{"formula": "a-Ga-Zn-O (Ga:Zn = 1:2) containing an O_i defect", "case": "at a site where it rests at charge 0 as a peroxide ion, with O bonded to Zn at 1.97 Å, Zn at 2.04 Å, Zn at 2.20 Å, and O bonded to Zn at 2.01 Å, Ga at 2.20 Å, Zn at 2.50 Å, Fermi level at the conduction band minimum, against ½O2", "xc": "HSE06 (relaxed in HSE06)", "remark": "a learned potential made the glass; not checked against measurements, and a related check on crystals missed; one site in one model", "ΔE_f (charge -2) [eV]": -1.81}
{"formula": "interstitially incorporated O close to where an amorphous SiO2 film meets a single layer of MoS2", "case": "7.8 Å into the amorphous SiO2 from interface 2, bonded to 1 O + 1 Si at charge 0, bonded to 2 Si at charge -2, Fermi level at the VBM of monolayer MoS2, against O2 molecules", "xc": "r2SCAN+rVV10", "remark": "one site in one model; not checked against measurements", "ΔE_f, charge state 0 [eV]": 1.25, "ΔE_f, charge state -1 [eV]": 1.97, "ΔE_f, charge state -2 [eV]": 2.65}
{"formula": "AlCl4 adsorbed on Al/Cu-terminated θ-CuAl2(101)", "xc": "rev-vdW-DF2", "remark": "this method missed its lab check; some starts fell apart, so it may be short-lived", "formation energy referenced to solid Al and gas-phase HCl and H2 [eV]": -5.56}
{"formula": "Cl_i in a-In-Ga-Zn-O (In:Ga:Zn = 3:1:1)", "case": "where at net charge -1 it sits as a chloride ion forming 2.52 Å, 2.56 Å and 2.71 Å Cl–In bonds, electron chemical potential at the CBM, referred to (1/2)Cl2", "xc": "DD-PBE0", "remark": "a learned potential made the glass; not checked against measurements; one site in one model; includes a lasting rearrangement of the glass", "ΔE_f (charge -1) [eV]": -1.07}
{"formula": "cyclo-C(CHC)CHCHCHCH_ads at the Al/Ru-terminated RuAl(110) surface", "xc": "rev-vdW-DF2", "remark": "this method missed its lab check", "formation energy ΔE_f with respect to gaseous CH4 and H2 [eV]": 6.62}
{"formula": "interstitial H near the interface of amorphous Al2O3 on amorphous Si3N4", "case": "3.8 Å into the amorphous Si3N4 from interface 2, bonded to 1 N at charge +1, bonded to 1 Si at charge -1, Fermi level at the VBM of amorphous Si3N4, against H2 molecules", "xc": "HSE06", "remark": "one site in one model; not converged with the cell's size; its depth differs with its charge; not checked against measurements", "ΔE_f, charge state -1 [eV]": 1.95}
{"formula": "NH2NH adsorbed on Mo(110) precovered with 1.1 C6H6 per nm²", "case": "1.75 nm² cell", "xc": "RPBE//rev-vdW-DF2", "remark": "the same calculation in rev-vdW-DF2 missed its lab check on clean surfaces", "formation energy ΔE_f with respect to gaseous NH3 and H2 [eV]": 0.70}
{"formula": "indium on the hafnium site near the interface of a-HfO2 on a-InGaZn4O7", "case": "a-HfO2, 2.0 Å from interface 2, 8-fold O-coordinated site, E_F = VBM of a-InGaZn4O7, μ referenced to tetragonal In and hcp Hf", "xc": "HISS", "remark": "one site in one model; includes a wider rearrangement of the stack; not converged with the cell's size; a hybrid's energy for a metal is a doubtful reference; not checked against measurements", "ΔE_f, charge state 0 [eV]": 7.77}
{"formula": "Ir(cod) adsorbed on Ir(100)", "case": "cod: 1,5-cyclooctadiene", "xc": "rev-vdW-DF2", "remark": "this method missed its lab check", "formation energy referenced to solid Ir and gas-phase CH4 and H2 [eV]": 5.73}
{"formula": "Al(CH3)2 on Al/Rh-terminated RhAl(110) in the presence of preadsorbed fluorine (11.9 × 10¹⁴ atoms/cm²)", "case": "1.01 nm² surface supercell", "xc": "rev-vdW-DF2", "remark": "this method missed its lab check on clean surfaces; the surface itself rearranges; the layer rearranges into a lower form than its reference; an adsorbed state may be short-lived; the layer has a lower arrangement that the search missed; may include a further rebuilding of the surface", "formation energy referenced to solid Al and gas-phase CH4 and H2 [eV]": -1.44}
{"formula": "interstitial oxygen near the interface between amorphous Al2O3 and the underlying amorphous InGaZnO4", "case": "distance to interface 1 = 4.4 Å, in a-InGaZnO4, CN(O) = 2 at q = +2, CN(Ga) = 2 and CN(Zn) = 1 at q = -2, E_F - E_VBM(a-InGaZnO4) = 0, μ referenced to O2 molecules", "xc": "r²SCAN", "remark": "one site in one model; the defect moves or rebonds away from this site; not converged with the cell's size; not checked against measurements", "ΔE_f, charge state -1 [eV]": 1.32}
{"formula": "an N vacancy near the interface of SiO2 on Si3N4 (model 2)", "case": "2.2 Å into the amorphous Si3N4 from interface 2, at a site bonded to 3 Si, Fermi level at the VBM of amorphous Si3N4, against N2 molecules", "xc": "HISS", "remark": "one site in one model; not converged with the cell's size; not checked against measurements", "ΔE_f, charge state +3 [eV]": -3.34, "ΔE_f, charge state +2 [eV]": -0.39}
{"formula": "gallium on the hafnium site near the interface of a-HfO2 on a-In3GaZn2O8", "case": "1.4 Å into the amorphous HfO2 from interface 1, at a site bonded to 6 O, Fermi level at the VBM of amorphous In3GaZn2O8, against α-Ga and hcp Hf", "xc": "HISS", "remark": "one site in one model; a hybrid's energy for a metal is a doubtful reference; not checked against measurements", "ΔE_f, charge state 0 [eV]": 7.85, "ΔE_f, charge state -1 [eV]": 8.60}
{"formula": "Rh(C2H4)Cp adsorbed on Rh(100)", "xc": "optB88-vdW//rev-vdW-DF2", "remark": "the same calculation in rev-vdW-DF2 missed its lab check; a bond is so stretched that an adsorbate may be little more than its pieces; a pose with a barely broken bond is lower; some starts fell apart, so it may be short-lived", "formation energy referenced to solid Rh and gas-phase CH4 and H2 [eV]": 5.20}
{"formula": "HfH(NH2)Cl adsorbed on HfN(100) exposing both Hf and N atoms", "xc": "r2SCAN+rVV10//rev-vdW-DF2", "remark": "the same calculation in rev-vdW-DF2 missed its lab check", "formation energy ΔE_f with respect to solid hafnium and gaseous HCl, NH3 and H2 [eV]": -4.63}
{"formula": "near-interfacial O vacancy in the Al2O3/GaAs(001) heterostructure (As-terminated substrate)", "case": "5.9 Å into the amorphous Al2O3 from interface 1, the upper As-terminated (001) face of GaAs against Al2O3, at a site bonded to 3 Al, Fermi level at the VBM of GaAs, against O2 molecules", "xc": "HSE06", "remark": "one site in one model; includes a wider rearrangement of the stack; not converged with the cell's size; a lower structure may be missing; not checked against measurements", "ΔE_f, charge state +2 [eV]": 7.46}